Formula, Space group, Functional, Result
V4Co5As5, #82, r²SCAN, 11 component of the elastic stiffness tensor in Voigt notation 281 GPa; 12 component of the elastic stiffness tensor in Voigt notation 118 GPa; 13 component of the elastic stiffness tensor in Voigt notation 126 GPa; 33 component of the elastic stiffness tensor in Voigt notation 281 GPa; 44 component of the elastic stiffness tensor in Voigt notation 96.5 GPa; 66 component of the elastic stiffness tensor in Voigt notation 85.8 GPa
CsNa2LaCl6, #146, r²SCAN+rVV10, ⟨V_Bader⟩(Cs) 38.8 Å³; ⟨V_Bader⟩(Na) 9.1 Å³; ⟨V_Bader⟩(La) 21.8 Å³; ⟨V_Bader⟩(Cl) 35.9 Å³